According to DFT-r2SCAN, Cu2MnSiSe4 (Pmn21) has a mean phonon frequency (Cu) of 118 cm-1, a mean phonon frequency (Mn) of 153 cm-1, a mean phonon frequency (Si) of 350 cm-1 and a mean phonon frequency (Se) of 158 cm-1.
According to DFT-r2SCAN, IrMgO4 (Pnc2) has a mean phonon frequency of 401 cm-1, a Debye temperature of the mean phonon frequency of 770 K, a widest phonon gap of 65 cm-1, a zero point energy of 74.6 meV/atom and an isochoric specific heat at 298 K of 0.387 J/(g K).
According to r²SCAN+rVV10, MnC10O2N8H8 (P-1) has a mean phonon frequency (Mn) of 178 cm-1, a mean phonon frequency (C) of 840 cm-1, a mean phonon frequency (O) of 465 cm-1, a mean phonon frequency (N) of 648 cm-1 and a mean phonon frequency (H) of 1635 cm-1.
According to r²SCAN+rVV10, AgInSSe (Cc) has a mean phonon frequency (Ag) of 70 cm-1, a mean phonon frequency (In) of 123 cm-1, a mean phonon frequency (Se) of 148 cm-1 and a mean phonon frequency (S) of 251 cm-1.
At the DFT-r2SCAN level, Cu2Se4SnZn (I-42m) shows a mean phonon frequency (Cu) of 118 cm-1, a mean phonon frequency (Zn) of 138 cm-1, a mean phonon frequency (Sn) of 137 cm-1 and a mean phonon frequency (Se) of 155 cm-1.
At the DFT-r2SCAN level, double perovskite O6RuSr2Tb shows a mean phonon frequency (Sr) of 126 cm-1, a mean phonon frequency (Tb) of 150 cm-1, a mean phonon frequency (Ru) of 270 cm-1 and a mean phonon frequency (O) of 391 cm-1.
According to r²SCAN+rVV10, Ga4Sb2SnTe (I-42m) has a mean phonon frequency (Ga) of 158 cm-1, a mean phonon frequency (Sn) of 130 cm-1, a mean phonon frequency (Sb) of 128 cm-1 and a mean phonon frequency (Te) of 110 cm-1.
According to r²SCAN+U, CrMgO8P2Sr (P-1) has a mean phonon frequency (Sr) of 130 cm-1, a mean phonon frequency (Mg) of 279 cm-1, a mean phonon frequency (Cr) of 250 cm-1, a mean phonon frequency (P) of 640 cm-1 and a mean phonon frequency (O) of 509 cm-1.